Formula & Space group & System & Functional & Result \\
\hline
magnesium zinc lead arsenide (MgZnPb$_2$As$_4$) & I$\bar{4}$, #82 & +1.2% [100] uniaxial strain & PET-OMat-S (machine-learned potential) & lowest optical phonon at the zone centre (negative if imaginary) 44.55 cm⁻¹ \\
Ir-Rh-Cu compound Ir$_2$RhCu & Pmm2, #25 & - & DFT-LDA & density of states within about 0.2 eV of the Fermi level 1.046 states/eV per atom; mean Fermi velocity 3.399 10⁵ m/s \\